First-principles data

r2SCAN+rVV10 predicts that tantalum niobium tungsten telluride (TaNb2WTe8) (space group No. 44) has a states at the Fermi level per eV per atom of its element (Ta 5d) of 0.37, a states at the Fermi level per eV per atom of its element (Nb 4d) of 0.46, a states at the Fermi level per eV per atom of its element (W 5d) of 0.43, a states at the Fermi level per eV per atom of its element (Te 5s) of 0.005 and a states at the Fermi level per eV per atom of its element (Te 5p) of 0.084. r2SCAN gives 193Ir Mössbauer spectroscopy of yttrium iridium silicide (Y4Ir13Si9) (space group No. 59) a mean isomer shift against Ir metal of -0.13 mm/s.